Computed values

According to r²SCAN+rVV10//rev-vdW-DF2, the surface reaction SiH2F_ads → SiHF_ads + H_ads on single-crystal Mo(110) (remark: the same calculation in rev-vdW-DF2 missed its lab check) has an activation barrier from the adsorbed reactant of 0.14 eV.
According to r²SCAN+rVV10//rev-vdW-DF2, the surface reaction N(CH3)3_ads → CH3N(CH2)CH3_ads + H_ads on single-crystal Ru(0001) (remark: the same calculation in rev-vdW-DF2 missed its lab check) has an activation barrier from the adsorbed reactant of 0.66 eV and an energy of the transition state relative to the gas-phase reactant of -0.90 eV.
At the rev-vdW-DF2 level, the reaction Rh(CH2CHCH2)* → Rh(CH2CHCH)* + H* on Rh(111) (remark: this method missed its lab check) shows an activation barrier from the adsorbed reactant of 0.58 eV.
At the r²SCAN+rVV10//rev-vdW-DF2 level, the decomposition of SiBrI* into SiI* and Br* over Si/Ti-terminated TiSi2(131) in the C54 phase (lattice constants ordered a < b < c) (remark: the same calculation in rev-vdW-DF2 missed its lab check; a bond is so stretched that an adsorbate may be little more than its pieces; the barrier may be far too high, as the path may not begin at the reactant's lowest pose; the saddle is mainly another motion than the bond's breaking) shows an activation barrier from the adsorbed reactant of 0.98 eV.
According to optB88-vdW//rev-vdW-DF2, the reaction Ir(EtCp)(cod)* → Ir(EtCp)* + cod* on Ir(111) precovered with 5.0 O per nm² (1.61 nm² cell, cod: 1,5-cyclooctadiene) (remark: the same calculation in rev-vdW-DF2 missed its lab check on clean surfaces' barriers; the barrier may be too high, as the path starts above the reactants' lowest state; DFT didn't follow the whole path) has an activation barrier from the adsorbed reactant of 1.73 eV.
At the rev-vdW-DF2 level, MoOBr3(ads) → MoOBr2(ads) + Br(ads) on tetragonal MoSi2(110) (Mo/Si termination) (remark: this method missed its lab check) shows an activation barrier from the adsorbed reactant of 0.28 eV.